r2SCAN meta-GGA run on interstitial-type N defect near the boundary of a SiO2 layer on Si3N4, z = 1.2 Å into a-SiO2 (z = 0 at interface 1), nearest bonded atoms 1 N at q = +3 and 3 Si at q = -3 (remark: one site in one model; the defect moves or rebonds away from this site; its depth differs with its charge; the same calculation in HSE06 missed its lab check) finished: ε(+1/0) − E_VBM, a-Si3N4 = 0.05 eV, ε(0/-1) − E_VBM, a-Si3N4 = 0.84 eV